crystal & space group & case & theory & remark & result \\
\hline
α-quartz SiO₂ & - & F interstitial neighboring Al replacing Si (Fᵢ–Al_Si), charge +1, spin 1/2, about C1 symmetry, nucleus: O with 2 Si at 1.60 to 1.63 Å, 2.52 Å from the atom with the most spin & PBEsol on HSE06 geometries & a lower, rearranged state exists; HSE06, which gave the structure, may spread the hole too far & isotropic part of the ¹⁷O hyperfine tensor -6.36 MHz; ¹⁷O dipolar hyperfine coupling T (A∥ = a_iso + 2T) -16.4 MHz; quadrupolar coupling constant χ of oxygen-17 -4.30 MHz; Voronoi spin population of the atom 0.101 electrons \\
HfO2 & Pca21 & C on O's site next to a vacancy of O, charge -1, spin 1/2, on the O site with 3 Hf at a mean 2.10 Å and the O site with 4 Hf at a mean 2.18 Å, about C1 symmetry, nucleus: O with 4 Hf at 2.13 to 2.27 Å, 2.15 Å from the atom with the most spin & r2SCAN on HSE06 geometries & this charge is never the stable one; the electron may be partly the host's own; in a test radical the isotropic part was over 25% off the all-electron value & isotropic part of the ¹⁷O hyperfine tensor -18.2 MHz; ¹⁷O dipolar hyperfine coupling T (A∥ = a_iso + 2T) -2.32 MHz \\